Within HSE06, substitutional platinum adjacent to an interstitial hydrogen atom in Si-I (charge 0, spin 1/2, about Cs symmetry, nucleus: Si with 4 Si at 2.33 to 2.36 Å, 3.91 Å from the atom with the most spin, mean of 2 alike) (remark: the isotropic part lacks core polarization) is found to have an isotropic ²⁹Si hyperfine coupling a of -13.6 MHz and an axial ²⁹Si hyperfine coupling b (A∥ = a + 2b) of -4.06 MHz.